We ran HISS on oxygen-vacancy–sulfur complex near the interface of an amorphous La<sub>2</sub>O<sub>3</sub> film on amorphous SiO<sub>2</sub> (0.5 Å deep in a-La<sub>2</sub>O<sub>3</sub>, measured from interface 1) (remark: one site in one model; one charge is only metastable; the glass itself may hold the carrier; includes a wider rearrangement of the stack; its depth differs with its charge; the same calculation in HSE06 missed its lab check) and found that its 0/-1 trap level above the valence band edge of amorphous La<sub>2</sub>O<sub>3</sub> is 5.77 eV.

We ran r2SCAN on near-interface oxygen vacancy in a-La<sub>2</sub>O<sub>3</sub>/a-HfO<sub>2</sub> (z = 5.4 Å into a-HfO<sub>2</sub> (z = 0 at interface 1), bonding neighbors: 3 Hf) (remark: one site in one model; a metastable level in HSE06; the glass itself may hold the carrier; the carrier is trapped on other atoms nearby; the same calculation in HSE06 missed its lab check) and found that its 0/-1 trap level above the valence band edge of amorphous La<sub>2</sub>O<sub>3</sub> is 3.72 eV and its -1/-2 trap level above the valence band edge of amorphous La<sub>2</sub>O<sub>3</sub> is 3.16 eV.